Calculated properties

r²SCAN run on MoW3 in P4/mmm, No. 123 finished: average volume per atom = 16 Å³/atom